| crystal | symmetry | theory | volume [Å³/atom] |
|---|---|---|---|
| rhombohedral Ce3Rb3Te8Ti | R-3m | r²SCAN+rVV10 | 40.4 |